Computed values

We ran GGA-PBEsol on VKCl6 (R-3, #148) and found that its enthalpy of formation is -1.30 eV/atom.
We ran r2SCAN meta-GGA on SrNiF6 (R-3m) (at 16 GPa) and found that its computed band gap is 2.08 eV.